| Compound | Symmetry | System | Method | Volume [Å³ per atom] |
|---|---|---|---|---|
| Hf3Fe | Cmcm, No. 63 | - | MACE-MPA-0 (machine-learned potential) | 19.1 |
| NaLuTe2 | P6_3/mmc, No. 194 | - | BEEF-vdW | 32.1 |
| Pb4SnS3Se2 | I4/mmm, No. 139 | at 2 GPa | DFT-PBEsol | 25.5 |
| NaGaS2 | I-42d, No. 122 | - | DFT-r2SCAN | 22.9 |
| Ta3Nb2C5 | Immm | - | DFT-r2SCAN | 11.2 |
| CrMoRu6 | P-6m2 | +2% uniaxial strain along [11-20] | MACE-MPA-0 (machine-learned potential) | 14.2 |
| GaAl2Sb3 | P3m1, No. 156 | P3m1 order with 17% unlike pairs | MS-B86bl | 29.8 |
| Cd3Hg5S4Se4 | P3m1 | - | DFT-PBEsol | 26.8 |
| Ru3Pt2PdNi6 | Pmm2, No. 25 | - | DFT-PBEsol | 12.3 |
| NaMnAs2 | I4/mmm, No. 139 | at 1.5 GPa | SevenNet-0 (machine-learned potential) | 18.8 |
| TiWPt2Al4 | Pmm2, No. 25 | -1% biaxial strain in the (001) plane | DFT-r2SCAN | 15.0 |
| CsKMgPb | Ama2, No. 40 | - | SCAN | 44.3 |